TaW intermetallic (space group #129), 2/2 SL by DFT (LDA) => electronic density of states near the Fermi level (within about 0.4 eV) 0.589 states/eV per atom
Mg2Ag2SbAs (space group #115) by DFT-PBEsol => electronic density of states near the Fermi level (within about 0.4 eV) 0.145 states/eV per atom, Hill-averaged shear modulus GH 14.92 GPa, Hill Young's modulus EH 41.83 GPa, highest zone-center phonon frequency of the computed cell 232.6 cm-1, E_mix (ref. MgAgSb and MgAgAs, both F-43m) 11.86 meV per atom, Poisson's ratio (Voigt–Reuss–Hill average) 0.402